DFT results

[AM05] trigonal Ba5Nb4O15 (barium niobium oxide) (space group P-3m1, no. 164), Cd incorporated on the Nb sublattice (Cd_{Nb}) (3-fold site), 1 in every 4 substituted: net spin moment of the cell = 3 μB, largest spin moment on one atom = 0.888 μB
[DFT (PBEsol)] YTlSeTe (space group P-6m2): bulk modulus = 40 GPa
[PBEsol+U] orthorhombic YCuO3 (yttrium copper oxide) (space group Pnma, no. 62), (100) slab, 6.2 Å thick film: electron affinity = 5.55 eV
[r²SCAN+D4] Cu2ZnSiS2Te2 (space group C2), Sb substituting for Te, 1 in 8: substitution energy = 1.05 eV
[DFT (r2SCAN)] WNi6Ga (space group P4/mmm), Si substituting for Ga, 1 in 4: substitution energy = -0.14 eV
[DFT (PBEsol)] monoclinic intermetallic CoPt3Ni2 (space group C2/m, no. 12), (100) slab, 6.5 Å thick film: work function = 5.34 eV
[DFT (PBEsol)] tetragonal Ga2GeSe (space group I-42d, no. 122), (110) slab, 4.0 Å thick film: surface energy = 0.49 J/m2
[DFT (r2SCAN)] monoclinic Sc6PtSe5 (scandium platinum selenide) (space group C2/m, no. 12): shortest distance between two atoms = 2.601 Å
[r²SCAN+D3(BJ)] TaW3SSe7 (space group Cm), Te substituting for Se (site 4 of 7), 14.3% Te: density of states within about 0.4 eV of the Fermi level = 0.280 states/eV per atom
[DFT (PBEsol)] orthorhombic Fr2NiH2F2 (space group Fmmm, no. 69): mean electron effective mass = 1.15 m_e
[rev-vdW-DF2] monoclinic intermetallic Ni6Cu2SnPb11 (space group Pm, no. 6): density of states within about 0.4 eV of the Fermi level = 0.521 states/eV per atom
[DFT (r2SCAN)] trigonal V3WAl2C2 (vanadium tungsten aluminum carbide) (space group P3m1, no. 156), Mn incorporated on the vanadium sublattice (Mn_{V}) (site 3 of 3), 1 in every 12 substituted (remark: doubtful): net spin moment of the cell = 2.659 μB
[DFT (r2SCAN)] Hf6TeS (space group I222): density = 12.48 g/cm³, mean distance to the nearest neighbour = 2.710 Å, lattice constant a = 5.341 Å, lattice constant b = 10.58 Å, lattice constant c = 11.59 Å, mean distance from Te to its 9 nearest neighbours = 2.932 Å
[DFT (r2SCAN)] ZrTaCSn (space group P-3m1), (10-10) surface, 11.4 Å film: calculated band gap = 0.00 eV
[r²SCAN+SOC] triclinic intermetallic Y4PtGa3 (space group P1, no. 1), neutral vacant Ga site (Va_{Ga}) (site 1 of 3), 32-atom host supercell: density of states within about 0.4 eV of the Fermi level = 0.703 states/eV per atom
[r²SCAN+D3(BJ)] monoclinic TaNb5As2P4 (space group Cm, no. 8), neutral O interstitial (O_{i}), 36-atom host supercell: density of states within about 0.4 eV of the Fermi level = 0.235 states/eV per atom
[DFT (LDA)] monoclinic ordered W0.5Mo0.5STe (space group Pm, no. 6), sheet, 1-layer: ionization energy = 5.22 eV
[DFT (r2SCAN)] tetragonal intermetallic SrMg2Ag4 (space group I4/mmm, no. 139), (100) slab, 7.2 Å thick film (remark: doubtful): density of states within about 0.2 eV of the Fermi level = 0.444 states/eV per atom
[DFT (r2SCAN)] triclinic SbAlTe3 (space group P-1, no. 2), (100) slab, 8.1 Å thick film: ionization energy = 5.46 eV
[hybrid DFT (HSE06)] rhombohedral Ti2Cr2C3N (space group R-3m, no. 166), neutral vacant C site (Va_{C}) (next to 6 Cr), 32-atom host supercell: density of states within about 0.4 eV of the Fermi level = 0.220 states/eV per atom, spin polarisation near the Fermi level = 12.34 %, net spin moment of the cell = 16.53 μB, largest spin moment on one atom = 2.200 μB
[hybrid DFT (HSE06)] hexagonal Zr4SnC2Sb (space group P-6m2, no. 187), (11-20) slab, 5.1 Å thick film (remark: doubtful: it includes the strain energy of another functional's geometry): surface energy = 1.90 J/m2
[hybrid DFT (HSE06)] rhombohedral Ga4Bi3SbS8 (space group R-3m, no. 166) (remark: doubtful: it includes the strain energy of another functional's geometry): energy of mixing from GaBiS2 and GaSbS2 in the R-3m structure = 4.359 meV/atom
[r²SCAN+rVV10] rhombohedral intermetallic Ni6Zn8Ga (space group R-3, no. 148), (10-11) slab, 11.1 Å thick film: work function = 4.43 eV
[hybrid DFT (HSE06)] intermetallic Pd6InBi2, (10-10) film, ~13 Å thick, indexed on the ordered crystal's axes, outermost Pd replaced by Ni: density of states within about 0.2 eV of the Fermi level = 0.266 states/eV per atom